Crystal & Space group & Case & Method & Remark & Result \\
\hline
wurtzite AlN & P63mc & hafnium incorporated on the aluminum sublattice (HfAl), spin-polarized, total moment 0 μB at charge state +1 and 1 μB at charge state 0 & HSE06 hybrid DFT & the carrier changes its orbital on the way; from an extrapolated curve; such barriers missed their lab check, and real ones can be far lower & classical electron capture barrier at charge +1 from the configuration coordinate diagram 0.01 eV \\
Mo & Im-3m & randomly distributed substitutional Cu on Mo sites, concentration of 12.0 per 100 host sites & r2SCAN on PBEsol geometries & - & approximate Mo share of the projected DOS at the Fermi level 92 %; approximate Cu share of the projected DOS at the Fermi level 8 % \\
alpha-quartz SiO2 & P3221 & carbon–germanium defect pair (CO–GeSi), energetically preferred configuration in each charge state & HSE06 hybrid DFT & the supercell may bias an open shell's anisotropy; not checked against measurements & lowest eigenvalue of the elastic dipole tensor in charge state 0 (positive for lattice expansion) -0.7 eV; intermediate principal elastic dipole component, charge 0 (sign convention: positive = expansive) 1.2 eV; highest principal component of the elastic dipole tensor, P_max (charge state 0, positive for expansion of the host) 8.1 eV \\
ZnInGaO4 & R3m & arsenic incorporated on the oxygen sublattice (AsO), direction-averaged, ordered crystal model, O site in a 1 Ga/3 Zn coordination shell, defect charge q = -1, N_def = 1×10^20 cm^-3, phonon-electron scattering omitted & PBEsol (partly with r2SCAN force constants) + T-matrix and Boltzmann transport & the same calculation in r2SCAN missed its lab check on dopants that give free carriers; the change in the bonds probably reaches beyond the atoms calculated; the real, disordered material conducts heat much less well & LTC at room temperature with the defect modelled solely by its mass difference ΔM 21.2 W m-1 K-1 \\
La2Si2O7 in non-crystalline form & - & one H2 molecule, at one cell's bottleneck, in a ring of 3 La, 1 Si and 4 O atoms, centred 1.73 Å from the nearest atom of the undisturbed glass, closest contact H to O 1.99 Å & r2SCAN on r2SCAN+rVV10 geometries & not checked against measurements; a learned potential made the glass; bonds of the glass change; a lower path may be missing & permeation activation energy EP (maximum along the most favorable pathway through the glass, measured from the free gas) 1.17 eV; activation energy for diffusion, from the most stable site to the top of the easiest path through the glass 1.10 eV \\
YAl3N4 & Cm & Pt on Y's site, an ordered alloy & HSE06 hybrid DFT & spin-orbit coupling matters here, and is left out; less sure for a partly filled d or f shell; the host's gap may be too narrow & charge-state transition level (−1/−2) referenced to the VBM 2.94 eV; charge-state transition level (−1/−2) under the CBM 0.79 eV \\
hydroxylated monoclinic-phase HfO2 (001), bridging OH site density 7.6 per nm² & - & reaction O-H* + Ta(NMe2)5 → O-Ta(NMe2)4* + HNMe2 (first ligand exchange), surface cell area 1.06 nm² & r2SCAN+rVV10 & - & length of the newly formed Ta-O bond in the product 2.14 Å \\
monoclinic HfO2(010) between TiN(001) electrodes & - & added Si atom (bonded to 1 O at 1.68 Å and 3 N at 1.78 to 1.88 Å; 0.5 Å outside the electrode's outer plane) at Si on Ti's site (0.5 Å outside the electrode's outer plane) in a stack & r2SCAN ΔSCF & atoms' shifts narrowly missed their lab check; one small model of the interface; the stack has a lower, rebuilt form; the oxide's binding energies are probably too high & Si 2p BE (vs. EF, calibrated to one measured line) 101.92 eV \\
hydroxylated α-Al2O3(0001) slab carrying 15.3 bridging OH groups per square nanometer of surface & - & C atom (in a molecule with no bond to the surface; bonded to O and 2 C; one of 2 alike) of intact adsorbed acetylacetone (enol), adsorbed at a surface density of 0.73 × 10¹⁴ per cm² & r2SCAN ΔSCF on r2SCAN+rVV10 geometries & not checked against measurements & initial-state part of the C 1s shift (relative to C bonded to O and 2 C in gaseous Hacac, C-O 1.25 Å, C-C 1.43 to 1.50 Å) 0.04 eV \\
step in which adsorbed Ir(CH2CHCH2)3 and adsorbed O react to give adsorbed Ir(CH2CHCH2)2(CH2CHCH) and adsorbed OH on Ir(100) & - & - & rev-vdW-DF2 & a lower path, on which other bonds change too, may exist & transition-state C–H bond length for the bond being broken 1.33 Å; H-O bond length in the transition state (forming bond) 1.33 Å; TS imaginary mode frequency with a frozen slab (absolute value) 1157 1/cm; transition-state net Bader charge of the adsorbate -0.42 e; ZPE correction to Ea,fwd -0.12 eV \\
the reaction CH3CH* → CH3C* + H* on Al-terminated D023-ZrAl3(110) & - & - & RPBE//rev-vdW-DF2 & - & activation barrier relative to the adsorbed reactant 1.33 eV \\
ZrCl4 on wurtzite ZnO(0001) fluorinated with 5.6 nm⁻² bridging F & - & intact molecule, surface coverage 0.92 nm^-2 & r2SCAN+rVV10 & the slab has an unscreened polarization field; at best metastable, as a reacted form is lower in r2SCAN+rVV10; a bond of the surface opens & surface deformation energy 2.30 eV; distortion energy of the adsorbate, E_dist,ads 1.42 eV; interaction energy of the deformed adsorbate and surface -6.69 eV; nonlocal dispersion component of E_ads -0.44 eV; change in vibrational zero-point energy (ZPE) due to adsorption 0.03 eV; highest normal-mode wavenumber of the adsorbate in the harmonic approximation 397 1/cm \\